DFT results

## atomic Si adsorbed on Si-terminated tetragonal WSi2(112) precovered with 4.8 Cl per nm², 1.24 nm² surface supercell
r2SCAN+rVV10//rev-vdW-DF2 results
remark: the same calculation in rev-vdW-DF2 missed its lab check on clean surfaces
reaction energy of formation from gaseous SiH4 and gaseous H2: -0.23 eV
change in adsorbate binding energy from the clean surface (positive = weakened, negative = strengthened): -0.17 eV

## a-In–Ga–Zn–O with cation ratio In:Ga:Zn = 3:1:2, Zn atom (bonded to 5 O; 3.44 Å from the defect) at an O vacancy (charge +2; the missing O was bonded to 3 In; nearest metals In at 2.5 Å, In at 2.6 Å, In at 3.0 Å, Zn at 3.2 Å and Zn at 3.4 Å)
HSE06 on r2SCAN geometries results
remark: such values missed their lab check; a learned potential made the glass
⁶⁷Zn quadrupole coupling constant (C_Q): 8.9 MHz

## O vacancy with added F near the interface of nitrided SiO2 on the polar faces of 4H-SiC, 0.9 Å into the amorphous SiO2 from interface 1, the Si face, (0001), of 4H-SiC against nitrided SiO2
TASK results
remark: one site in one model; shallow levels aren't counted
stable charge state in the p-type limit (EF at the top of the 4H-SiC valence band): 1 e
most stable charge state when EF lies at the CBM of 4H-SiC: -1 e

## α-quartz SiO2 (#154), defect pair of a Hf atom occupying a Si lattice site and a P atom occupying a Si lattice site (Hf_Si–P_Si), charge 0, spin 1/2, about C1 symmetry, nucleus: Si with 4 O at 1.61 to 1.62 Å, 3.04 Å from the atom with the most spin
r2SCAN on HSE06 geometries results
remark: this charge is never the stable one
Voronoi spin population of the atom: 0.013 electrons

## a-In–Ga–Zn–O with cation ratio In:Ga:Zn = 1:1:4, O atom (bonded to 1 Ga and 3 Zn at 1.84 to 2.09 Å), quenched structure 6, no defects
HSE06 on r2SCAN geometries results
remark: such values missed their lab check; a learned potential made the glass
¹⁷O quadrupolar coupling constant C_Q: -1.92 MHz

## wurtzite AlN (P63mc), C on N's site next to a vacancy of N, charge +1, Cs symmetry
PBEsol at r2SCAN's lattice results
interatomic distance d_C–Al from the defect C, averaged over 3 adjacent Al atoms: 1.892 Å

## bare Ag(111) surface, ordered monolayer of the phosphonic acid C6H2F5O3P (R-PO(OH)2 → RPO3H* + ½ H2, R = pentafluorophenyl), molecules packed at 3.97 per nm², 2 to a cell
r2SCAN+rVV10 on rev-vdW-DF2 geometries results
remark: this kind of calculation missed its lab check; such changes were mostly too negative
work function difference (coated minus uncoated): 0.87 eV

## the reaction H2O2* → 2 OH* on Ir(111) precovered with 7.8 CO per nm², 1.03 nm² cell
harmonic transition-state theory on rev-vdW-DF2 results
remark: this method missed its lab check on clean surfaces' barriers; the layer rearranges into a higher form than its reference, and a lower one may exist; any barrier to entering the layer is left out
log₁₀ of the reaction probability per gas-surface collision at 300 °C, without blocking by the layer: -1.1